Relaxed structures from a DFT study of NMe3 adsorbed on bare monoclinic HfO2(-111)

They can include metastable forms and reference structures, such as a clean host or a free molecule. Learned potentials proposed many of the starting structures, and made any amorphous part.

A slab (C3H9Hf36NO72), relaxed in r2SCAN+rVV10 with the first 36 atoms held:
121
Lattice="11.8704 0 0 -4.9449 11.0328 0 0 0 30" pbc="T T F"
O 7.925 3.174 5
O 2.319 6.852 5
O -3.286 10.529 5
O 10.59 0.415 5.448
O 4.985 4.093 5.448
O -0.62 7.771 5.448
O 4.385 0.5 5.553
O -1.22 4.177 5.553
O 5.045 7.855 5.553
O 8.164 0.628 5.949
Hf 9.442 2.306 5.904
O 2.559 4.306 5.949
Hf 3.837 5.984 5.904
O -3.046 7.983 5.949
Hf -1.768 9.662 5.904
O 1.771 1.988 6.135
O 8.036 5.665 6.135
O 2.431 9.343 6.135
Hf 3.791 2.556 6.16
Hf -1.815 6.234 6.16
Hf 4.451 9.911 6.16
Hf 6.25 0.095 6.445
Hf 0.579 0.316 6.425
Hf 0.645 3.773 6.445
Hf 6.844 3.994 6.425
Hf 6.91 7.45 6.445
Hf 1.239 7.671 6.425
O 5.826 2.099 6.943
O 0.221 5.776 6.943
O 6.486 9.454 6.943
O -0.571 2.208 7.154
O 5.695 5.886 7.154
O 0.089 9.564 7.154
O 8.513 3.061 7.492
O 2.908 6.738 7.492
O -2.697 10.416 7.492
O 3.737 2.889 8.13
O -1.872 6.584 8.134
O 4.398 10.252 8.124
O 6.633 0.183 8.493
O 1.032 3.857 8.496
O 7.301 7.531 8.498
O 0.226 0.263 8.734
O 6.496 3.943 8.732
O 0.886 7.62 8.73
Hf 5.483 2.018 9.032
Hf -0.128 5.707 9.028
Hf 6.163 9.375 9.04
O 4.21 0.429 9.212
O -1.393 4.109 9.179
O 4.88 7.782 9.198
Hf -0.287 2.239 9.27
Hf 5.982 5.915 9.27
Hf 0.375 9.596 9.269
Hf 8.542 3.545 9.497
Hf 2.936 7.218 9.493
Hf -2.683 10.868 9.516
O 9.648 1.676 9.589
O 4.035 5.347 9.566
O -1.557 9.025 9.586
Hf 8.372 0.077 9.727
Hf 2.767 3.76 9.732
Hf -2.851 7.452 9.768
O 1.766 1.826 10.048
O 2.426 9.193 10.036
O 8.035 5.522 10.057
O 7.224 1.924 10.275
O 1.613 5.601 10.273
O -3.986 9.275 10.289
O 4.524 2.893 10.64
O -1.098 6.557 10.645
O 5.149 10.228 10.616
O -0.24 2.77 11.269
O 5.999 6.36 11.279
O 0.433 10.1 11.273
O 8.836 3.578 11.621
O 3.231 7.247 11.611
O -2.38 10.913 11.665
O 8.041 0.007 11.827
O 2.432 3.685 11.817
O -3.186 7.377 11.869
Hf 1.423 1.784 12.302
Hf 7.622 2.011 12.323
Hf 7.687 5.465 12.346
Hf 2.009 5.68 12.321
Hf 2.082 9.139 12.344
O 0.185 0.138 12.496
Hf -3.585 9.377 12.47
Hf 4.475 3.237 12.605
Hf -1.124 6.9 12.607
O 0.896 7.467 12.616
Hf 5.121 10.575 12.575
O 6.499 3.796 12.65
O 6.326 8.815 12.742
O 5.711 1.484 12.838
Hf 5.067 7.151 12.84
Hf -1.175 3.471 12.869
O 0.112 5.147 12.872
Hf -0.499 10.838 12.851
O 9.481 1.608 13.224
O 3.865 5.277 13.225
O -1.618 8.912 13.171
O 3.281 1.71 13.307
O -2.33 5.361 13.338
O 3.927 9.036 13.336
O 0.332 2.554 13.768
O 6.584 6.291 13.774
O 1.008 9.963 13.776
H 11.643 0.295 14.943
N -3.773 9.744 14.93
H 5.992 9.664 15.022
H 2.154 0.584 15.097
H 7.502 7.712 15.087
H -2.636 8.023 15.332
H -1.741 10.167 15.276
C 6.803 10.318 15.35
C -3.641 8.396 15.528
C -2.717 10.605 15.498
H 6.756 10.38 16.443
H 8.08 8.451 16.613
H -2.817 10.655 16.589

A slab (C3H9Hf36NO72), relaxed in r2SCAN+rVV10 with the first 36 atoms held:
121
Lattice="11.8704 0 0 -4.9449 11.0328 0 0 0 30" pbc="T T F"
O 7.925 3.174 5
O 2.319 6.852 5
O -3.286 10.529 5
O 10.59 0.415 5.448
O 4.985 4.093 5.448
O -0.62 7.771 5.448
O 4.385 0.5 5.553
O -1.22 4.177 5.553
O 5.045 7.855 5.553
O 8.164 0.628 5.949
Hf 9.442 2.306 5.904
O 2.559 4.306 5.949
Hf 3.837 5.984 5.904
O -3.046 7.983 5.949
Hf -1.768 9.662 5.904
O 1.771 1.988 6.135
O 8.036 5.665 6.135
O 2.431 9.343 6.135
Hf 3.791 2.556 6.16
Hf -1.815 6.234 6.16
Hf 4.451 9.911 6.16
Hf 6.25 0.095 6.445
Hf 0.579 0.316 6.425
Hf 0.645 3.773 6.445
Hf 6.844 3.994 6.425
Hf 6.91 7.45 6.445
Hf 1.239 7.671 6.425
O 5.826 2.099 6.943
O 0.221 5.776 6.943
O 6.486 9.454 6.943
O -0.571 2.208 7.154
O 5.695 5.886 7.154
O 0.089 9.564 7.154
O 8.513 3.061 7.492
O 2.908 6.738 7.492
O -2.697 10.416 7.492
O 3.737 2.888 8.13
O -1.872 6.584 8.134
O 4.398 10.252 8.124
O 6.632 0.183 8.493
O 1.032 3.856 8.496
O 7.3 7.53 8.498
O 0.225 0.262 8.734
O 6.496 3.942 8.732
O 0.886 7.619 8.73
Hf 5.483 2.018 9.032
Hf -0.128 5.707 9.028
Hf 6.163 9.374 9.04
O 4.21 0.428 9.212
O -1.393 4.109 9.18
O 4.88 7.782 9.199
Hf -0.287 2.239 9.27
Hf 5.981 5.915 9.27
Hf 0.375 9.596 9.269
Hf 8.542 3.545 9.497
Hf 2.936 7.218 9.493
Hf -2.683 10.867 9.516
O 9.647 1.675 9.588
O 4.035 5.346 9.566
O -1.557 9.024 9.586
Hf 8.371 0.077 9.727
Hf 2.767 3.759 9.732
Hf -2.851 7.452 9.768
O 1.766 1.825 10.048
O 2.426 9.192 10.036
O 8.034 5.521 10.057
O 7.223 1.923 10.275
O 1.613 5.6 10.273
O -3.986 9.274 10.289
O 4.524 2.892 10.64
O -1.098 6.556 10.645
O 5.149 10.229 10.616
O -0.241 2.768 11.27
O 5.998 6.357 11.279
O 0.433 10.099 11.273
O 8.836 3.577 11.621
O 3.231 7.246 11.612
O -2.381 10.912 11.665
O 8.041 0.006 11.827
O 2.432 3.684 11.817
O -3.186 7.376 11.868
Hf 1.423 1.783 12.303
Hf 7.621 2.011 12.324
Hf 7.687 5.464 12.345
Hf 2.008 5.679 12.322
Hf 2.082 9.139 12.344
O 0.185 0.136 12.498
Hf -3.586 9.375 12.47
Hf 4.474 3.236 12.605
Hf -1.124 6.899 12.606
O 0.896 7.466 12.616
Hf 5.12 10.574 12.576
O 6.499 3.794 12.651
O 6.325 8.813 12.739
O 5.711 1.483 12.838
Hf 5.066 7.15 12.84
Hf -1.176 3.47 12.869
O 0.112 5.146 12.872
Hf -0.499 10.838 12.85
O 9.481 1.607 13.224
O 3.865 5.275 13.225
O -1.618 8.912 13.17
O 3.28 1.709 13.308
O -2.331 5.36 13.338
O 3.927 9.035 13.337
O 0.331 2.554 13.769
O 6.584 6.29 13.774
O 1.007 9.962 13.776
H 11.628 0.271 14.947
N -3.774 9.733 14.932
H 5.991 9.635 15.03
H 2.135 0.581 15.096
H 7.521 7.694 15.088
H -2.62 8.024 15.334
H -1.745 10.175 15.272
C 6.797 10.296 15.355
C -3.629 8.386 15.529
C -2.725 10.604 15.497
H 6.753 10.358 16.448
H -3.779 8.439 16.614
H -2.823 10.652 16.588
